Simulation summary

At the DFT-r2SCAN level, triclinic C12H10Cl2HgN2O4 (space group P-1) shows a r2SCAN-calculated gap in the absence of spin-orbit effects of 2.43 eV.